DFT results

We ran r²SCAN on an O atom (bonded to 2 In and 2 Zn at 1.95 to 2.22 Å) in a-InZnO (In:Zn = 1:3) (defect-free, melt-quenched sample 4) (remark: such values missed their lab check; a learned potential made the glass; the sign means little, as η is near 1) and found that its ¹⁷O quadrupole coupling C_Q (eQV_zz/h) is -1.78 MHz and its asymmetry η_Q of the quadrupole coupling tensor is 0.92. When N on O's site in beta-Ga2O3 [C2/m] (charge -1, on the O site with 4 Ga at 1.87 to 2.07 Å) is calculated with r²SCAN, the Bader charge of one Ga atom 1.8 Å from the defect center is 1.82 e, the Bader charge of one Ga atom 1.9 Å from the defect center is 1.93 e, the 2-atom average of the Ga net atomic charge (Bader) at 2.0 Å from the defect center is 1.94 e, the Bader charge of one O atom 2.6 Å from the defect center is -1.31 e, the 2-atom average of the O net atomic charge (Bader) at 2.7 Å from the defect center is -1.31 e and the 4-atom average of the O net atomic charge (Bader) at 2.9 Å from the defect center is -1.30 e. When an O atom (neighbours Ga at 1.90 Å (which has 5 O), In at 2.04 Å (5 O), In at 2.15 Å (6 O), Zn at 2.36 Å (4 O); 2.34 Å from the defect) at interstitial H (charge -1; as H on metal; nearest metals Zn at 1.6 Å, Zn at 1.7 Å, In at 2.9 Å, In at 3.1 Å and Zn at 3.3 Å) in amorphous multicomponent oxide with In, Ga and Zn cations in a mole ratio of 2:1:3 is calculated with r²SCAN (remark: not checked against measurements; a learned potential made the glass; usually not the lowest form at this charge; without the cell's charged background, about 0.2 eV higher per unit of positive charge; with the core hole its sign may differ), the ΔE_B(O 1s, initial state) with respect to the pristine-film O average is -0.17 eV and the O 1s binding energy shift in the initial-state approximation, relative to the same atom without the defect is -0.65 eV. When the etch reaction HfF4(s) + Hacac(g) → HfF3(acac)(g) + HF(g) of periodic bulk crystal of HfF4 [C2/c] is calculated with ωB97M-V//r2SCAN+rVV10 (remark: only r2SCAN+rVV10 has a lab check's verdict), the net reaction energy per atom removed is 2.39 eV. We ran r²SCAN on an O atom (bonded to 1 Ga and 3 Zn; 3.28 Å from the defect) at an O vacancy holding one H (charge +1; as H on metal; the missing O was bonded to 1 In, 1 Ga and 2 Zn; nearest metals Zn at 1.9 Å, Ga at 1.9 Å, In at 2.2 Å, Zn at 2.4 Å and In at 3.4 Å) in amorphous In-Ga-Zn oxide (In:Ga:Zn = 1:1:2) (remark: such values missed their lab check; a learned potential made the glass) and found that its ¹⁷O quadrupole coupling C_Q (eQV_zz/h) is 2.15 MHz and its asymmetry η_Q of the quadrupole coupling tensor is 0.67. When 3-layer H-MoTe2 with AbA CaC AbA stacking (stacking listed bottom to top, anions in uppercase, symmetric dual-gate doping, electronic temperature 300 K, fixed atomic positions) is calculated with rev-vdW-DF2 (remark: not checked against measurements), the fraction of carriers in layer 1 from the bottom at a hole density of 0.3×10¹³ cm⁻² is 0.30, the fraction of carriers in layer 2 from the bottom at a hole density of 0.3×10¹³ cm⁻² is 0.39, the fraction of carriers in layer 3 from the bottom at a hole density of 0.3×10¹³ cm⁻² is 0.30, the carrier density in layer 1 from the bottom normalized to the total of 0.3×10¹³ electrons/cm² is 0.23, the carrier density in layer 2 from the bottom normalized to the total of 0.3×10¹³ electrons/cm² is 0.55 and the carrier density in layer 3 from the bottom normalized to the total of 0.3×10¹³ electrons/cm² is 0.23. When CC(O)O(ads) → CO2(ads) + C(ads) on Ru(0001) is calculated with harmonic transition-state theory on optB88-vdW//rev-vdW-DF2 (remark: the same calculation in rev-vdW-DF2 missed its lab check on barriers), the log10(k_1/s⁻¹), forward step, T = 200 °C is 8.8, the log10(k_1/s⁻¹), forward step, T = 300 °C is 9.6, the log10(k_1/s⁻¹), forward step, T = 400 °C is 10.2 and the log10 of the backward rate constant in site⁻¹ s⁻¹ at 300 °C and unit coverages is 7.0. We ran r²SCAN on C_Al in sapphire (Al2O3) (charge -1, C3 symmetry, atom: the defect's C, with 3 O and 1 Al as neighbours) (remark: further local modes may be missing) and found that its Einstein frequency along the stiffest axis (all other atoms fixed) is 875 cm^-1, its single-atom vibrational frequency along the axis of intermediate stiffness with all other atoms frozen is 720 cm^-1 and its lowest vibrational wavenumber from the single-atom partial Hessian (all other atoms frozen) is 717 cm^-1. When gaseous Fe(CO)3(CNMe) (name: tricarbonyl(methyl isocyanide)iron) is calculated with binary-encounter-Bethe (BEB) theory on Hartree-Fock orbitals with an ωB97M-V threshold (remark: not checked against measurements; Hartree-Fock's electronic state may differ from DFT's; a ground state's spin is unsure), the peak electron-impact TICS is 16.4 Å² and the electron energy E_max at peak ionization cross section is 95 eV. We ran HSE06 on r2SCAN geometries on Pb on Si's site at the 90° Shockley partial in Si [Fd-3m] (Burgers vector 1/6⟨112⟩, line along ⟨110⟩, glide plane (111), core structure: glide set, with the double-period reconstruction, one defect per 15.4 Å of line) (remark: the same calculation in r2SCAN missed its lab check) and found that its dislocation binding energy for a Fermi level 0.09 eV above the valence band maximum, positive if attractive is 0.62 eV and its dislocation binding energy for a Fermi level 0.97 eV above the valence band maximum, positive if attractive is 0.62 eV. We ran rev-vdW-DF2 on Ir(CH2CHCH2)2* dissociation to Ir(CH2CHCH2)(CH2CHCH)* + H* on Si-terminated IrSi(011) (cell axes ordered b < a < c) (remark: this method puts whole depositions too far uphill) and found that its energy change of the surface reaction, each species adsorbed on its own is -0.05 eV. We ran scalar-relativistic LDA on a single gas-phase pair of neutral Ti and Y atoms (lowest potential curve found, separated-atom asymptote set to zero) (remark: not checked against measurements) and found that its interaction energy at a separation of 2 Å is -2.316 eV and its interaction energy at a separation of 2.2 Å is -2.666 eV.